Simulation summary

| compound | symmetry | case | functional | remark | result |
|---|---|---|---|---|---|
| surface reaction CHCHO_ads → C₂H₂_ads + O_ads on single-crystal Pt(111) | - | - | rev-vdW-DF2 | - | C-O distance in the transition state (breaking bond) 2.12 Å; magnitude of the transition state's imaginary frequency (rigid slab) 337 cm-1; net Bader charge on the adsorbate in the transition state -0.61 e; zero-point correction to the forward barrier -0.09 eV |
| α-cristobalite SiO₂(101) with a surface NH₂ density of 4.9 nm⁻² | - | band of the antisymmetric deformation of CH3 bonded to Si (6 modes per cell) at the reacting site after the step N-H* + SiMe3(NMe2) → N-SiMe3* + HNMe2, computational cell 1.6 nm² in area | PBEsol | not checked against measurements; one of several forms of this termination; the product may have lower forms; rough, from few k-points | infrared intensity (per cell, summed over both in-plane directions) 11 km/mol |
| amorphous In-Ga-Zn-O (In:Ga:Zn = 2:1:1) | - | Ga atom (bonded to 4 O at 1.79 to 1.90 Å), defect-free quenched configuration #5 | r2SCAN with semicore states | such values missed their lab check; a learned potential made the glass | quadrupole coupling C_Q of ⁷¹Ga 17.8 MHz |
| bare Cu(111) surface | - | reaction HfCp(NMe2)3 → C11H22HfN3* + H* (by C-H scission; HfCp(NMe2)3 = (cyclopentadienyl)tris(dimethylamido)hafnium) at a full inhibitor layer of hexafluoroacetylacetone (enol) (bound by Hhfac → C5HO2F6* + ½ H2; 2.7 per nm²), less one molecule per cell,, 10 Pa gas pressure, 1.48 nm² cell | transition-state theory on rev-vdW-DF2//r2SCAN+rVV10 | not checked against measurements; a product has no bond to the surface, and might desorb; an unconfirmed saddle; the inhibitors move aside, over an unknown barrier; with estimated vibrations | log10 of the reverse rate constant in s⁻¹ (250 °C) 8.5 |
| surface reaction CCH₂CH₂CHCCH₂CHC_ads → CCH₂CH₂CCCH₂CHC_ads + H_ads on single-crystal Ir(211) | - | - | harmonic transition-state theory on r2SCAN+rVV10//rev-vdW-DF2 | the same calculation in rev-vdW-DF2 missed its lab check on barriers | log10 of the forward rate constant in s⁻¹ (200 °C) 4.4; log10 of the forward rate constant in s⁻¹ (300 °C) 5.9; log10 of the forward rate constant in s⁻¹ (400 °C) 7.0; log10 of the backward rate constant in s⁻¹ (300 °C, per site at unit coverages) -2.0 |
| InGaZnO4 | P2/m | Si on Ga's site next to a vacancy of O, Ga and Zn ordered in rows, charge +1, C1 but nearly Cs symmetry, local vibrational mode: the 2nd highest of 4, mainly a stretch of O-Si | PBEsol at r2SCAN's lattice | its lab check passed, but had no case like this | harmonic wavenumber 849 cm-1 |
| Ge-alloyed polar Pca2₁ Hf₀.₅Zr₀.₅O₂ with Ge on 6.25% of cation sites | - | +1% biaxial strain relative to the polar phase's (111) plane, lowest-energy orientation for this phase, one Hf₁₅Zr₁₅Ge₂O₆₄ SQS cell | HSE06 on r2SCAN+rVV10 geometries | not checked against measurements | highest filled level relative to the polar Pca21 film's (aligned at the anions) 0.00 eV; lowest empty level relative to the polar Pca21 film's (aligned at the anions) 0.00 eV |
| AlTa₂C | P6₃/mmc | hydrogen trapped by the tantalum vacancy, 1 Al and 2 Ta around the hydrogen atom | r2SCAN+rVV10 on rescaled r2SCAN geometries | not checked against measurements | binding energy of interstitial H to the vacancy (positive if they attract, without zero-point energy) 0.42 eV; binding energy of interstitial H to the vacancy (positive if they attract, with zero-point energy from r2SCAN) 0.35 eV |